Computed values

crystal	theory	spread of the thermal expansion among the three axes at 300 K by HSE06 [10⁻⁶/K]
alpha-PbO2-type GeO₂	derived from first-order quasi-harmonic phonons in HSE06 (with r2SCAN's k-mesh correction)	3.3